Computed values

F-terminated amorphous Al2O3 (7.2 F nm⁻²), surface F atom (bonded to Al; accepting an H bond from F; 0.4 Å above the adsorbate-free surface's top heavy atom) beside intact adsorbed HF, surface coverage 0.90 nm⁻²
functional: r²SCAN+rVV10
remark: one small patch, and a learned potential made the glass; the surface is metastable, as it has a lower form; at best metastable, as a reacted form is lower; a bond of the surface opens
interatomic distance between bonded F and Al atoms: 1.73 Å
r(H···A) as hydrogen-bond acceptor from F–H: 1.38 Å